First-principles data

- AuGa [Cmcm]: r2SCAN electrons per atom (filled shells, Au 5d) 9.6, band centre from the Fermi level (filled shells, Au 5d) -4.96 eV, electrons per atom (filled shells, Ga 4s) 1.3, band centre from the Fermi level (filled shells, Ga 4s) -6.16 eV, electrons per atom (filled shells, Ga 4p) 2.1, band centre from the Fermi level (filled shells, Ga 4p) -3.99 eV
- monoclinic CRe2Si2Th2 [C2/m, no. 12]: r2SCAN electrons per atom (filled shells, Si 3p) 2.7, band centre from the Fermi level (filled shells, Si 3p) -3.46 eV, electrons per atom (filled shells, C 2p) 3.0, band centre from the Fermi level (filled shells, C 2p) -4.34 eV
- monoclinic Al2La3Sn4 [C2/m, no. 12]: r2SCAN electrons per atom (filled shells, La 5d) 2.2, band centre from the Fermi level (filled shells, La 5d) -2.30 eV, electrons per atom (filled shells, La 4f) 0.2, band centre from the Fermi level (filled shells, La 4f) -1.47 eV, electrons per atom (filled shells, Al 3p) 2.1, band centre from the Fermi level (filled shells, Al 3p) -3.24 eV
- La2CePt3Sn3 [Amm2]: r2SCAN electrons per atom (filled shells, Sn 5p) 2.7, band centre from the Fermi level (filled shells, Sn 5p) -3.13 eV
- trigonal Cs3O8Se2Tl [P-3m1, no. 164]: r2SCAN electrons per atom (filled shells, Cs 5p) 5.9, band centre from the valence band top (filled shells, Cs 5p) -6.11 eV, electrons per atom (filled shells, Tl 6s) 1.8, band centre from the valence band top (filled shells, Tl 6s) -2.22 eV, electrons per atom (filled shells, Tl 6p) 0.5, band centre from the valence band top (filled shells, Tl 6p) -4.20 eV
- orthorhombic CrLa2O5 [Pnma, no. 62]: r²SCAN+U electrons per atom (filled shells, La 5d) 1.1, band centre from the valence band top (filled shells, La 5d) -3.30 eV, electrons per atom (filled shells, La 4f) 0.2, band centre from the valence band top (filled shells, La 4f) -2.25 eV, electrons per atom (filled shells, Cr 3d) 4.0, band centre from the valence band top (filled shells, Cr 3d) -3.27 eV
- tetragonal InRh2Sn [P4/mmm, no. 123]: r2SCAN electrons per atom (filled shells, Sn 5s) 1.2, band centre from the Fermi level (filled shells, Sn 5s) -8.78 eV, electrons per atom (filled shells, Sn 5p) 2.5, band centre from the Fermi level (filled shells, Sn 5p) -4.65 eV
- Ta3Ru4Sn [Pmmm]: r2SCAN electrons per atom (filled shells, Sn 5p) 2.7, band centre from the Fermi level (filled shells, Sn 5p) -4.75 eV
- monoclinic P3Sr [C2/m, no. 12]: r2SCAN electrons per atom (filled shells, P 3p) 3.7, band centre from the Fermi level (filled shells, P 3p) -4.25 eV
- tetragonal GeLa2Pd4Pt2 [I4/mmm, no. 139]: r2SCAN electrons per atom (filled shells, Pt 5d) 9.0, band centre from the Fermi level (filled shells, Pt 5d) -3.43 eV, electrons per atom (filled shells, Ge 4s) 1.3, band centre from the Fermi level (filled shells, Ge 4s) -10.02 eV, electrons per atom (filled shells, Ge 4p) 3.0, band centre from the Fermi level (filled shells, Ge 4p) -3.83 eV
- orthorhombic C2Nb4Ni [Cmcm, no. 63]: r2SCAN electrons per atom (filled shells, Nb 4d) 4.1, band centre from the Fermi level (filled shells, Nb 4d) -3.06 eV, electrons per atom (filled shells, Ni 3d) 8.7, band centre from the Fermi level (filled shells, Ni 3d) -2.46 eV, electrons per atom (filled shells, C 2p) 3.2, band centre from the Fermi level (filled shells, C 2p) -4.33 eV
- rhombohedral Cl5Fr4Na [R-3m, no. 166]: r²SCAN+rVV10 electrons per atom (filled shells, Cl 3p) 5.8, band centre from the valence band top (filled shells, Cl 3p) -0.54 eV